Simulation summary

[PBE0-D3(BJ) on r2SCAN+rVV10 geometries] hydrogenated amorphous silicon carbonitride (a-SiCN:H, 39 at.% H, Si36N22C28H54 cell), reaction Si-N + HF → Si-F + H-N of one molecule with one Si-N bond, at one 1.73 Å bond picked as typical, with the attacked Si bonded to 1 H and 3 N, and the leaving N to 3 Si at angles of 100° and 131° to the bond (remark: the glass is a bond-switching model; the attacked bond doesn't fully break): calculated gap of the cell at Γ (in the product) = 5.71 eV